| Crystal | System | Theory | Remark | Activation barrier with respect to the separately adsorbed reactants [eV] |
|---|---|---|---|---|
| reaction Ir(EtCp)(chd)* + O* → Ir(cyclo[C(CHCH3)CHCHCHCH])(chd)* + OH* on Ir(111) precovered with 5.0 O per nm² | 1.61 nm² cell, chd: 1,3-cyclohexadiene | optB88-vdW//rev-vdW-DF2 | the same calculation in rev-vdW-DF2 missed its lab check on clean surfaces' barriers; an adsorbed state may be short-lived | 1.22 |